First-principles data

1. SiF3CH3(ads) → SiF2CH3(ads) + F(ads) on hexagonal MoSi2(10-11) (Si termination): harmonic transition-state theory on optB88-vdW//rev-vdW-DF2 (remark: the same calculation in rev-vdW-DF2 missed its lab check on barriers) log10(k_f/s⁻¹) at 200 °C -0.9, log10(k_f/s⁻¹) at 300 °C 1.2, log10(k_f/s⁻¹) at 400 °C 2.8, log₁₀(k_−1/s⁻¹), reverse step, per site with θ = 1 for each reacting adsorbate, T = 300 °C 2.6, log10 of the reactive uptake coefficient per gas-surface collision at T = 300 °C -11.0
2. the reaction Ru(CO)* → Ru* + CO* on Ru(0001) precovered with 9.8 CO per nm², 1.02 nm² cell: harmonic transition-state theory on rev-vdW-DF2 (remark: this method missed its lab check on clean surfaces' barriers; an adsorbed state may be short-lived; only an estimate, as no saddle converged; may be too fast, as any rise to the separated fragments isn't counted) log10(k_f/s⁻¹) at 200 °C 11.7, log10(k_f/s⁻¹) at 300 °C 11.9, log10(k_f/s⁻¹) at 400 °C 12.1
3. splitting of CHCCHCHC* into CCHCHC* and CH* on the NbSi2(10-12) surface with silicon as the outermost layer: harmonic transition-state theory on rev-vdW-DF2 (remark: this method missed its lab check on barriers; the saddle has no imaginary mode on a rigid slab; the barrier may be too low, as DFT didn't follow the whole path) log10(k_f/s⁻¹) at 200 °C -2.1, log10(k_f/s⁻¹) at 300 °C 0.6, log10(k_f/s⁻¹) at 400 °C 2.4, log₁₀(k_−1/s⁻¹), reverse step, per site with θ = 1 for each reacting adsorbate, T = 300 °C -2.6
4. splitting of CH2C(C)CH* into CH2CC* and CH* on the RuAl(100) surface with aluminum as the outermost layer: harmonic transition-state theory on optB88-vdW//rev-vdW-DF2 (remark: the same calculation in rev-vdW-DF2 missed its lab check on barriers) log10(k_f/s⁻¹) at 200 °C 0.7, log10(k_f/s⁻¹) at 300 °C 3.1, log10(k_f/s⁻¹) at 400 °C 4.7, log₁₀(k_−1/s⁻¹), reverse step, per site with θ = 1 for each reacting adsorbate, T = 300 °C 3.1
5. reaction acac* → CH3C(CH)O* + CH3CO* on Ni/Si-terminated NiSi(111), acac: acetylacetonate: harmonic transition-state theory on rev-vdW-DF2 (remark: this method missed its lab check on barriers; the barrier may be too low, as DFT didn't follow the whole path) log10(k_f/s⁻¹) at 200 °C 5.6, log10(k_f/s⁻¹) at 300 °C 6.9, log10(k_f/s⁻¹) at 400 °C 7.9, log₁₀(k_−1/s⁻¹), reverse step, per site with θ = 1 for each reacting adsorbate, T = 300 °C 1.8
6. loss of one I atom from adsorbed AlHI2 to the surface, forming AlHI* and I*, on Al-terminated CuAl2(001) (θ phase): harmonic transition-state theory on r2SCAN+rVV10//rev-vdW-DF2 (remark: the same calculation in rev-vdW-DF2 missed its lab check on barriers) log10(k_f/s⁻¹) at 200 °C 9.5, log10(k_f/s⁻¹) at 300 °C 10.0, log10(k_f/s⁻¹) at 400 °C 10.4, log₁₀(k_−1/s⁻¹), reverse step, per site with θ = 1 for each reacting adsorbate, T = 300 °C 9.5, log10 of the reactive uptake coefficient per gas-surface collision at T = 300 °C 0.0
7. acac(ads) + NH3(ads) → Hacac(ads) + NH2(ads) on Rh(111), Hacac: acetylacetone (enol), acac: acetylacetonate: harmonic transition-state theory on rev-vdW-DF2 (remark: this method missed its lab check on barriers) log10 of the forward rate constant in site⁻¹ s⁻¹ at 200 °C and unit coverages 2.9, log10 of the forward rate constant in site⁻¹ s⁻¹ at 300 °C and unit coverages 4.5, log10 of the forward rate constant in site⁻¹ s⁻¹ at 400 °C and unit coverages 5.6, log₁₀(k_−1/s⁻¹), reverse step, per site with θ = 1 for each reacting adsorbate, T = 300 °C 7.8
8. *CH3NH → *CH2NH + *H over Mo(110): harmonic transition-state theory on rev-vdW-DF2 (remark: this method missed its lab check on barriers) log10(k_f/s⁻¹) at 200 °C 7.3, log10(k_f/s⁻¹) at 300 °C 8.2, log10(k_f/s⁻¹) at 400 °C 8.9, log₁₀(k_−1/s⁻¹), reverse step, per site with θ = 1 for each reacting adsorbate, T = 300 °C 2.1
9. NH2NH* dissociation into NH2* and NH* on Ir(111): harmonic transition-state theory on RPBE//rev-vdW-DF2 log10(k_f/s⁻¹) at 200 °C 7.9, log10(k_f/s⁻¹) at 300 °C 8.9, log10(k_f/s⁻¹) at 400 °C 9.7, log₁₀(k_−1/s⁻¹), reverse step, per site with θ = 1 for each reacting adsorbate, T = 300 °C -0.8
10. reaction star-C4* → CCC* + C* on Co/Si-terminated CoSi(100), star-C4: three bare carbon atoms around a fourth: harmonic transition-state theory on RPBE//rev-vdW-DF2 log10(k_f/s⁻¹) at 200 °C -1.7, log10(k_f/s⁻¹) at 300 °C 1.0, log10(k_f/s⁻¹) at 400 °C 2.9
11. SiH2Cl2* → SiH2Cl* + Cl* on Si-terminated C54-TiSi2(111) with preadsorbed N(CH3)2 at 3.7 nm⁻², 1.36 nm² of surface per periodic cell: harmonic transition-state theory on RPBE//rev-vdW-DF2 (remark: an adsorbed state may be short-lived; it may split as it lands; the layer rearranges into a higher form than its reference, and a lower one may exist; the reactant is unbound in this method, so this means little) log10(k_f/s⁻¹) at 200 °C -7.5, log10(k_f/s⁻¹) at 300 °C -4.2, log10(k_f/s⁻¹) at 400 °C -1.9
12. Al(C2H5)3Cl* + NiCl* → Al(C2H5)2Cl* + Ni(C2H5)Cl* on NiAl(110) (Al/Ni termination): harmonic transition-state theory on optB88-vdW//rev-vdW-DF2 (remark: the same calculation in rev-vdW-DF2 missed its lab check on barriers; only an estimate, as no saddle converged) log10 of the forward rate constant in site⁻¹ s⁻¹ at 200 °C and unit coverages 12.4, log10 of the forward rate constant in site⁻¹ s⁻¹ at 300 °C and unit coverages 12.6, log10 of the forward rate constant in site⁻¹ s⁻¹ at 400 °C and unit coverages 12.7, log₁₀(k_−1/s⁻¹), reverse step, per site with θ = 1 for each reacting adsorbate, T = 300 °C 4.6
13. elementary step CH3CH2CH2* + * → CH3CHCH2* + H* on Al3Ti(110) with Al termination: harmonic transition-state theory on r2SCAN+rVV10//rev-vdW-DF2 (remark: the same calculation in rev-vdW-DF2 missed its lab check on barriers) log10(k_f/s⁻¹) at 200 °C 2.2, log10(k_f/s⁻¹) at 300 °C 4.1, log10(k_f/s⁻¹) at 400 °C 5.4, log₁₀(k_−1/s⁻¹), reverse step, per site with θ = 1 for each reacting adsorbate, T = 300 °C 8.6
14. isomerization of the cyclic adsorbate cyclo[C(O)CCHCHCH]* to ring-opened CHCHCHCCO* on Cu(111): harmonic transition-state theory on optB88-vdW//rev-vdW-DF2 (remark: the same calculation in rev-vdW-DF2 missed its lab check on barriers) log10(k_f/s⁻¹) at 200 °C -0.7, log10(k_f/s⁻¹) at 300 °C 1.9, log10(k_f/s⁻¹) at 400 °C 3.7, common logarithm of the rate constant of the back reaction in s⁻¹ at 300 °C 5.4
15. reaction ScCl* → Sc* + Cl* on Sc/Si-terminated ScSi(010) (axes c < a < b): harmonic transition-state theory on rev-vdW-DF2 (remark: this method missed its lab check on barriers; the program warned about an electronic state) log10(k_f/s⁻¹) at 200 °C 4.8, log10(k_f/s⁻¹) at 300 °C 6.1, log10(k_f/s⁻¹) at 400 °C 7.1, log₁₀(k_−1/s⁻¹), reverse step, per site with θ = 1 for each reacting adsorbate, T = 300 °C 11.2
16. reaction AlH(acac)* → Al(acac)* + H* on Al/Ir-terminated IrAl(110), acac: acetylacetonate: harmonic transition-state theory on r2SCAN+rVV10//rev-vdW-DF2 (remark: the same calculation in rev-vdW-DF2 missed its lab check on barriers; a bond is so stretched that an adsorbate may be little more than its pieces) log10(k_f/s⁻¹) at 200 °C 11.6, log10(k_f/s⁻¹) at 300 °C 11.9, log10(k_f/s⁻¹) at 400 °C 12.1
17. Ta(CH3O)2* + CH3O* formation from Ta(CH3O)3* on the (10-11) plane of ε-TaN with a terminating N layer: harmonic transition-state theory on r2SCAN+rVV10//rev-vdW-DF2 (remark: the same calculation in rev-vdW-DF2 missed its lab check on barriers) log10(k_f/s⁻¹) at 200 °C 7.3, log10(k_f/s⁻¹) at 300 °C 8.3, log10(k_f/s⁻¹) at 400 °C 9.0, log₁₀(k_−1/s⁻¹), reverse step, per site with θ = 1 for each reacting adsorbate, T = 300 °C 3.7